{"compound": "amorphous HfO2 between Ti3AlC(001) electrodes", "system": "Al atom (bonded to 1 O at 1.82 Å and 8 Ti at 2.70 to 3.16 Å; bonded to the added O; in the electrode's outer plane) at interstitial O (1.8 Å into the amorphous HfO2 from the electrode's outer plane) in a stack", "method": "r²SCAN ΔSCF", "remark": "atoms' shifts narrowly missed their lab check; one small model of the interface; the stack's own moments are left out", "Al 2p XPS peak position in binding energy (E_F = 0, calibrated to one measured peak) [eV]": 72.67}